Simulation summary

intermetallic Ca3Mg2Zn2, (100)-cut slab, about 11 Å thick (on the ordered crystal's own axes), with Al for the outermost Mg by HISS -> computed E_g 0.0 eV
AgInSe2, (11-20) film, about 9 Å thick (on the ordered crystal's own axes), with Te for the outermost Se by BEEF-vdW -> E_vac − E_CBM 4.8 eV
hexagonal rubidium yttrium thallium sulfide RbY2TlS4 [P-6m2] by HSE06 hybrid DFT -> length of lattice vector a 4.037 Å, unit-cell edge length c 15.18 Å, crystal density 4.619 g/cm³, mean nearest-neighbor separation 2.891 Å, shortest interatomic distance d_min 2.757 Å
monoclinic cesium cobalt oxide CsCo3O6(0 1 0) slab [C2/m], 8.4 Å film by r²SCAN+rVV10 -> valence band maximum below the vacuum level 5.6 eV